With r2SCAN+U, we obtain for WO [P42/mmc] a theoretical density of 12.68 g/cc and a formation energy with respect to competing phases of 638 meV atom⁻¹.
With r2SCAN+rVV10, we obtain for ZnFeAl2Te6 [P2] a theoretical density of 5.39 g/cc, a formation energy with respect to competing phases of 68 meV atom⁻¹, an E_coh per atom of 3.26 eV/atom and a DOS at E_F of 0.18 per eV per atom.
With r2SCAN, we obtain for GdZrO4 [P1] a theoretical density of 6.25 g/cc, a formation energy with respect to competing phases of 81 meV atom⁻¹ and an E_coh per atom of 6.88 eV/atom.
Calculations on KBaAlO3 [Cc] with r2SCAN yield a theoretical density of 4.48 g/cc and an E_coh per atom of 5.16 eV/atom.